Simulation summary

Within GGA-PBEsol, LaZnN (#131) is found to have a density of states within about 0.2 eV of the Fermi level of 0.583 states/eV per atom, a shear modulus (Hill average) of 50.97 GPa, a Young's modulus (Hill average) of 130.9 GPa, an elastic constant C11 of 167.9 GPa, an elastic constant C12 of 73.14 GPa and an elastic constant C13 of 74.72 GPa.